## Co4V2TiZrSi4 in Pm, monoclinic
r²SCAN results
density of electronic states g(E) within roughly 0.4 eV on either side of the Fermi level: 0.705 states/eV per atom

## SnMo2TiS8 in C2/m, monoclinic, +0.75% uniaxial strain along [100]
GGA-PBE results
density of electronic states g(E) within roughly 0.4 eV on either side of the Fermi level: 0.468 states/eV per atom

## cubic FeSrO3, spins ferromagnetic
GGA-PBE results
density of electronic states g(E) within roughly 0.4 eV on either side of the Fermi level: 0.256 states/eV per atom
spin polarization near E_F: -31.93 %
maximum site-projected spin moment: 2.839 Bohr magnetons
experiment: FeSrO3 (perovskite, Pm-3m): ordered moment = 2.7 μB (for Fe, 77 K, helical spin structure)

## Nb3AsP2 in Cm, monoclinic, +2% biaxial strain in the (010) plane, other dimensions held
r²SCAN results
remark: doubtful: the average over energy may be far from the value at the Fermi level itself, and can even change the other way
density of electronic states g(E) within roughly 0.4 eV on either side of the Fermi level: 0.278 states/eV per atom